Computed values

Compound & Symmetry & Case & Functional & Remark & Result & measured \\
\hline
CaMnF6 & P312 & - & MACE-MPA-0 (machine-learned potential) & - & shear modulus (Hill average) 22.86 GPa; Young's modulus (Hill average) 58.61 GPa; elastic constant C11 64.04 GPa; elastic constant C12 28.99 GPa; elastic constant C13 33.71 GPa; elastic constant C33 87.86 GPa & - \\
TaCr2Co5 & Cmmm & - & SOGGA & - & density of states within about 0.2 eV of the Fermi level 1.142 states/eV per atom & - \\
SnAu2SbBi2 & Cm & pressurized to 2 GPa & HISS+SOC & doubtful: the k-mesh, or the interpolation on it, may be too coarse & density of states within about 0.2 eV of the Fermi level 0.326 states/eV per atom & - \\
LiNbO3-type MgTiO3 & R3c & uniaxial strain ∥ [1-100]: +0.75% & DFT (LDA) & doubtful: the k-points may have missed a band edge, or a crossing of bands & electron effective mass 1.91 electron masses & - \\
Co3PtAl2 & Cm & - & DFT-PBEsol & - & magnetic moment 0.38 μB per atom & - \\
Pt3AuCd4 & P4/mmm & - & DFT-PBEsol & - & volume 17.1 Å³ per atom & - \\
α-WO3 & P4/nmm & [100], [001] shear strain component = +4.5% & DFT (r2SCAN) & - & theoretical smallest direct gap 0.921 eV & unstrained WO3 (P21/c): smallest direct gap = 3.5 eV (direct optical gap, photoelectrochemical) \\
HT-TiPtGe & Pnma & - & DFT-PBEsol & - & lowest optical phonon at the zone centre (negative if imaginary) 60.25 cm⁻¹ & - \\
pyrite-type GeN2 & Pa-3 & biaxially strained by -0.5% in the (001) plane & DFT (r2SCAN) & - & density 6.559 g/cm³; mean distance to the nearest neighbour 1.637 Å; shortest distance from N to its first shell of neighbours 1.454 Å; longest distance from N to its first shell of neighbours 1.454 Å; strain normal to the (001) plane 0.240 % & - \\
TiS2O6 & P-3m1 & - & SevenNet-l3i5+D3(BJ) (machine-learned potential) & - & volume 13.9 Å³ per atom & - \\
BeP2 & P21/c & biaxially strained by +0.5% in the (010) plane & CHGNet 0.3.0 (machine-learned potential) & - & volume 16.1 Å³ per atom & - \\
Ti2Tl3 & Fdd2 & [001], [010] shear strain component = +3.6% & MGGAC & - & density of states within about 0.2 eV of the Fermi level 0.648 states/eV per atom & - \\
Nb6AgHg3 & Amm2 & - & vdW-DF2 & doubtful: it includes the strain energy of another functional's geometry & formation energy 0.22 eV per atom & - \\
Fr3CuAg2Sb2 & C2/m & - & hybrid DFT (HSE06) & - & theoretical smallest direct gap 1.800 eV & - \\
Co2Ni3Cu2Al7 & Amm2 & - & DFT (r2SCAN) & - & density of states within about 0.4 eV of the Fermi level 0.365 states/eV per atom & - \\
Sr3MnFeO7 & Cmcm & - & SevenNet-l3i5 (machine-learned potential) & not the ground state & transverse speed of sound in a polycrystal 3.170 km/s; elastic Debye temperature 448.7 K & - \\
TaVMoGa4 & I-4m2 & - & LDA+SOC & - & formation energy -0.17 eV per atom & - \\
Fe3Co3Pd2 & P4mm & pressurized to 9 GPa & TM & - & density of states within about 0.2 eV of the Fermi level 0.564 states/eV per atom; spin polarisation near the Fermi level -49.26 %; largest spin moment on one atom 2.866 μB & - \\
SrTiSb2O8 & C2/c & - & DFT (r2SCAN) & doubtful & hole mass (harmonic mean over directions) 5.345 m_e & - \\
Lu2NBi & P4/nmm & - & DFT-PBEsol & - & bulk modulus 82 GPa & - \\
CrIrPd6 & P4/mmm & - & PET-OMat-S (machine-learned potential) & - & shear modulus (Hill average) 66.14 GPa; Young's modulus (Hill average) 166.6 GPa; elastic constant C11 214.9 GPa; elastic constant C12 52.52 GPa; elastic constant C13 75.32 GPa; elastic constant C33 202.4 GPa & - \\
GaAl3P2As2 & Cmm2 & - & hybrid DFT (HSE06) & - & theoretical smallest direct gap 1.941 eV & - \\
MgSc2Se2Te2 & C2 & - & DFT-PBEsol & - & elastic Debye temperature 138.7 K & - \\
pyrochlore Lu2V2O7 & - & pressurized to 6 GPa & DFT-PBEsol & - & volume 10.6 Å³ per atom & - \\